Computed values

## Cd₃SSeTe in P3m1, trigonal
PBE results
wavenumber of the lowest-lying optical phonon at the Brillouin zone centre (negative if imaginary): 27.00 1/cm

## wurtzite magnesium telluride, +0.8% equibiaxial strain in (11-20)
PBE results
wavenumber of the lowest-lying optical phonon at the Brillouin zone centre (negative if imaginary): 39.67 1/cm
orientationally averaged electronic relative permittivity εr,∞: 5.482
zero-frequency electronic refractive index (directional average): 2.341

## TiO₂ (titanium dioxide) in P6₂22, hexagonal
r²SCAN+D3(BJ) results
wavenumber of the lowest-lying optical phonon at the Brillouin zone centre (negative if imaginary): -49.06 1/cm
orientationally averaged electronic relative permittivity εr,∞: 3.391
zero-frequency electronic refractive index (directional average): 1.841
linear birefringence (e-ray index minus o-ray index): 0.033
expt.: TiO2 (phase not stated): refractive index 2.71 (average index); TiO2 (rutile, P42/mnm): electronic permittivity 7.3 (square of refractive index), size of the birefringence 0.287 (mean value)

## hcp magnesium, +1% equibiaxial strain in (0001)
PBEsol results
wavenumber of the lowest-lying optical phonon at the Brillouin zone centre (negative if imaginary): 132.6 1/cm

## LuAlO₃ (LuAP) in R3c, rhombohedral
SevenNet-0+D3(BJ) (machine-learned potential) results
wavenumber of the lowest-lying optical phonon at the Brillouin zone centre (negative if imaginary): 107.4 1/cm

## pyrite-type palladium diselenide
PBE results
wavenumber of the lowest-lying optical phonon at the Brillouin zone centre (negative if imaginary): 68.25 1/cm

## YIn₇N₈ (yttrium indium nitride) in P4/mmm, tetragonal
PET-OMat-S (machine-learned potential) results
wavenumber of the lowest-lying optical phonon at the Brillouin zone centre (negative if imaginary): 58.23 1/cm

## L12 NaPb₃
MACE-MPA-0 (machine-learned potential) results
wavenumber of the lowest-lying optical phonon at the Brillouin zone centre (negative if imaginary): 46.77 1/cm